crystal; space group; case; method; result
BaMgYTaO6; F-43m, #216; -; HSE06 hybrid DFT; formation energy -3.0 eV/atom
SC16 GaAs; Pa-3; -3% uniaxial strain along [111]; r2SCAN meta-GGA; "energy relative to the unstrained cell 7.400 meV/atom; uniaxial stress, positive in tension -3.825 GPa"